Calculated properties

## HoV6Sn6(10-11) surface (P6/mmm), outermost layer 2 Sn, subsurface 3 V
r²SCAN results
direction-averaged surface stress (tensile positive): 1.5 N/m

## ErPdSn(001) surface (Pnma), outermost layer Er, subsurface PdSn
r²SCAN results
direction-averaged surface stress (tensile positive): 1.3 N/m

## LiCaSi2 (Pnma), (102) surface, ending in Ca over Ca and Li
r²SCAN results
direction-averaged surface stress (tensile positive): 0.1 N/m

## Li8Bi2PdO10 (C2/m), (20-5) surface, ending in Li8Bi2PdO10 over Li8Bi2PdO10
r²SCAN results
direction-averaged surface stress (tensile positive): 1.4 N/m

## Sc3Se4(010) surface (Cmmm), outermost layer a half layer of ScSe2, subsurface Sc2Se2
r²SCAN results
direction-averaged surface stress (tensile positive): 1.2 N/m

## antiperovskite Ti3InC(110) surface (Pm-3m), outermost layer a half layer of Ti, subsurface TiInC
r²SCAN results
direction-averaged surface stress (tensile positive): 1.2 N/m

## LaRu2As2(103) surface (I4/mmm), outermost layer Ru, subsurface As
r²SCAN results
direction-averaged surface stress (tensile positive): 0.1 N/m

## NaZn13-type LaCu13(111) surface, outermost layer a half layer of La, subsurface 3 Cu
r²SCAN results
direction-averaged surface stress (tensile positive): 0.2 N/m

## HoAu3Al7 (R-3c), (0001) surface, ending in half a plane of Ho over 3 Al
r²SCAN results
direction-averaged surface stress (tensile positive): 1.2 N/m

## TaCrP(001) surface (Pnma), outermost layer Ta, subsurface P
r²SCAN results
direction-averaged surface stress (tensile positive): 2.0 N/m

## ThCr2Si2-type BaRh2As2(101) surface, outermost layer As, subsurface Rh
r²SCAN results
direction-averaged surface stress (tensile positive): 0.6 N/m

## FeNi3(001) surface (C2/m), outermost layer a half layer of Ni, subsurface Ni and Fe
r²SCAN results
direction-averaged surface stress (tensile positive): 1.6 N/m

## Sc3MgO(111) surface (Pm-3m), outermost layer a half layer of O, subsurface Sc3Mg
r²SCAN results
direction-averaged surface stress (tensile positive): -0.1 N/m

## Sc2Mg2CuAgAu2 (P-4m2), (001) surface, ending in half a plane of AgAu over ScMg
r²SCAN results
direction-averaged surface stress (tensile positive): 1.2 N/m

## C9H11Cd2NO13(001) surface (P-1), outermost layer a half layer of H, subsurface H2O
r2SCAN+rVV10 results
direction-averaged surface stress (tensile positive): 0.1 N/m

## ordered Cs0.75Na0.25Pb(010) surface (Cmcm), outermost layer Cs, subsurface 2 Pb
r²SCAN results
direction-averaged surface stress (tensile positive): 0.3 N/m

## Mg2RhZn(110) surface (Cmcm), outermost layer a half layer of Zn, subsurface Mg
r²SCAN results
direction-averaged surface stress (tensile positive): 1.1 N/m

## Sr2PtIn2 (C2/m), (20-1) surface, ending in Sr over Sr and In
r²SCAN results
direction-averaged surface stress (tensile positive): 0.5 N/m

## Sr3CaIr2O9 (P21/c), (100) surface, ending in half a plane of Ca over O and Sr
r²SCAN results
direction-averaged surface stress (tensile positive): 0.9 N/m

## MgCu4Sn(100) surface (F-43m), outermost layer a half layer of Mg, subsurface 2 Cu
r²SCAN results
direction-averaged surface stress (tensile positive): 0.3 N/m

## WNiP(10-10) surface (P-62m), outermost layer a half layer of WNiP, subsurface Ni
r²SCAN results
direction-averaged surface stress (tensile positive): 1.2 N/m

## MnNb2Se4(20-1) surface (C2/m), outermost layer Se, subsurface Se and Nb
r²SCAN results
direction-averaged surface stress (tensile positive): 1.1 N/m

## CuAl (C2/m), (20-1) surface, ending in Al over Cu
r²SCAN results
direction-averaged surface stress (tensile positive): -0.9 N/m

## Ni2CuZn3 (P4/mmm), (100) surface, ending in half a plane of Ni2Cu over 3 Zn
r²SCAN results
direction-averaged surface stress (tensile positive): 2.1 N/m

## alpha-PdBi2(010) surface, outermost layer PdBi2, subsurface PdBi2
r²SCAN results
direction-averaged surface stress (tensile positive): 0.8 N/m

## Heusler Pd2TiAl (Fm-3m), (110) surface, ending in Pd2TiAl over Pd2TiAl
r²SCAN results
direction-averaged surface stress (tensile positive): 2.8 N/m

## Ba2CaIn2P4(001) surface (C2/m), outermost layer Ba, subsurface P
r2SCAN+rVV10 results
remark: The ionisation energy lies outside the usual range, so it may be wrong
direction-averaged surface stress (tensile positive): -0.9 N/m

## PdGe2(100) surface (Fm-3m), outermost layer a half layer of Pd, subsurface 2 Ge
r²SCAN results
direction-averaged surface stress (tensile positive): 0.6 N/m

## Ti3Si(110) surface (P4_2/n), outermost layer 2 Ti, subsurface Si
r²SCAN results
direction-averaged surface stress (tensile positive): -0.3 N/m

## SrIr(010) surface (Cmcm), outermost layer Sr, subsurface Ir
r²SCAN results
direction-averaged surface stress (tensile positive): 1.4 N/m

## Ba2GeSe4(010) surface (P2_1/m), outermost layer Se, subsurface Ba2GeSe2
r2SCAN+rVV10 results
direction-averaged surface stress (tensile positive): 0.1 N/m

## La2BiN(101) surface (P4/nmm), outermost layer La, subsurface N
r2SCAN+rVV10 results
direction-averaged surface stress (tensile positive): 0.5 N/m